Computed values

1. MgHfCu4 (F-43m), Pd substituting for Cu, 1 in 16: HSE12s density of states within about 0.4 eV of the Fermi level 0.364 states/eV per atom
2. A15 Ti$_3$Sb: WC density of states within about 0.4 eV of the Fermi level 1.514 states/eV per atom
3. RhPt3Al4 (R3), Ir substituting for Pt, 1 in 12: HISS density of states within about 0.4 eV of the Fermi level 0.353 states/eV per atom
4. Sr2Cu3O5 (Cmmm): r2SCAN+SOC density of states within about 0.4 eV of the Fermi level 0.257 states/eV per atom
5. Ni$_2$ZrHf$_2$Si$_3$ (#12), Ga atom occupying a Si lattice site (next to 1 Hf, 3 Ni, 1 Si and 4 Zr), with 16.7% gallium: TM density of states within about 0.4 eV of the Fermi level 0.597 states/eV per atom
6. Ir$_7$CdV$_8$ (#12), distant pair: r2SCAN+SOC density of states within about 0.4 eV of the Fermi level 0.876 states/eV per atom
7. Nb$_3$Hf$_5$CN$_7$ (#6): HSEsol density of states within about 0.4 eV of the Fermi level 0.318 states/eV per atom
8. ZnRh$_3$Ca$_2$ (#166), neutral antisite Ca on the Zn sublattice, supercell size: 24 atoms: HSE density of states within about 0.4 eV of the Fermi level 0.401 states/eV per atom
9. Mo$_3$WTa$_4$ (#47), neutral Mo vacancy (site 2 of 2), supercell size: 32 atoms: r²SCAN density of states within about 0.4 eV of the Fermi level 0.808 states/eV per atom
10. AgPt$_5$Si (#123), Ga atom occupying a Si lattice site, 1 in every 4 substituted: rMS-RPBEl density of states within about 0.4 eV of the Fermi level 0.748 states/eV per atom
11. Au$_2$SrP (#119): GGA-PBEsol density of states within about 0.4 eV of the Fermi level 0.411 states/eV per atom
12. Ga$_6$Ag$_5$Mg (#12), neutral Ga vacancy (site 2 of 2), supercell size: 36 atoms: r2SCAN+SOC density of states within about 0.4 eV of the Fermi level 0.307 states/eV per atom
13. MoNb$_5$C$_3$N$_3$ (#156), neutral N vacancy (site 1 of 3), supercell size: 48 atoms: HSE density of states within about 0.4 eV of the Fermi level 0.303 states/eV per atom
14. Al$_4$Zn$_3$PdCa$_2$ (#115), neutral Ca vacancy, supercell size: 30 atoms: optB86b-vdW (remark: doubtful) density of states within about 0.4 eV of the Fermi level 0.486 states/eV per atom
15. Al$_4$Ga$_3$AgCa$_2$ (#115), neutral Al self-interstitial, supercell size: 30 atoms: DFT-LDA density of states within about 0.4 eV of the Fermi level 0.284 states/eV per atom
16. Cu$_{10}$Ag$_4$PtNi (#6): r²SCAN density of states within about 0.4 eV of the Fermi level 0.371 states/eV per atom, energy of mixing from NiAg2Cu5 and PtAg2Cu5 in the R3m structure -11.09 meV/atom
17. VTi$_2$Si$_6$ (#21), neutral antisite vanadium on the Si sublattice (next to 5 Si, 2 Ti and 3 V), supercell size: 36 atoms: r²SCAN density of states within about 0.4 eV of the Fermi level 0.398 states/eV per atom
18. ZnSrGe (#187): optPBE-vdW density of states within about 0.4 eV of the Fermi level 0.363 states/eV per atom
19. Y2ScAs2 (P4/mbm), Al substituting for As, 1 in 12: HSE density of states within about 0.4 eV of the Fermi level 0.516 states/eV per atom
20. NbZr$_4$N$_5$ (#166), neutral antisite Nb on the Zr sublattice (site 1 of 2), supercell size: 30 atoms: r²SCAN density of states within about 0.4 eV of the Fermi level 0.301 states/eV per atom
21. AlW$_3$ (#223), In atom occupying an Al lattice site, 1 in every 8 substituted: SCAN density of states within about 0.4 eV of the Fermi level 0.387 states/eV per atom
22. Rh5AuIn4 (P4/mmm), neutral Rh-on-Au antisite, 40-atom cell: r2SCAN+SOC density of states within about 0.4 eV of the Fermi level 0.578 states/eV per atom
23. AuLaGe (#187), Zn atom occupying a Ge lattice site, 1 in every 12 substituted: r2SCAN+SOC density of states within about 0.4 eV of the Fermi level 0.564 states/eV per atom
24. Y2Cu3AlGa (Cm): GGA-PBEsol density of states within about 0.4 eV of the Fermi level 0.572 states/eV per atom, shear modulus (Hill average) 41.38 GPa, Young's modulus (Hill average) 107.9 GPa, highest zone-centre vibration of the computed cell 313.6 cm⁻¹, energy of mixing from Y2Cu3Ga2 and Y2Cu3Al2 in the C2/m structure 3.357 meV/atom, Poisson's ratio (Hill average) 0.304
25. Al$_6$CoRu$_3$Fe$_2$ (#38): WC density of states within about 0.4 eV of the Fermi level 0.771 states/eV per atom, spin polarisation near the Fermi level -53.88 %, largest spin moment on one atom 1.842 μB
26. Ti$_5$GeSb$_2$ (#15), In atom occupying a Ge lattice site, 1 in every 4 substituted: SG4 density of states within about 0.4 eV of the Fermi level 0.927 states/eV per atom
27. PdSc$_6$Si$_2$ (#157), Bi atom occupying a Si lattice site, 1 in every 6 substituted: r2SCAN+SOC (remark: doubtful: the cells may differ in a second way, such as a distortion that only some of them made, so their differences needn't come from the stated change) density of states within about 0.4 eV of the Fermi level 1.089 states/eV per atom
28. Ga$_6$Cu$_6$Y (#12): r²SCAN density of states within about 0.4 eV of the Fermi level 0.241 states/eV per atom
29. In$_9$AgNi$_5$ (#157): DFT-LDA density of states within about 0.4 eV of the Fermi level 0.323 states/eV per atom
30. Zn$_{11}$NiHf (#2), neutral Zn vacancy (next to 2 Ni and 8 Zn), supercell size: 26 atoms: r²SCAN density of states within about 0.4 eV of the Fermi level 0.339 states/eV per atom
31. Mn2Ga (Fmmm): r²SCAN (remark: doubtful: the average over energy may be far from the value at the Fermi level itself, and can even change the other way) density of states within about 0.4 eV of the Fermi level 0.596 states/eV per atom
32. VNi7 (P-6m2): optB86b-vdW density of states within about 0.4 eV of the Fermi level 1.601 states/eV per atom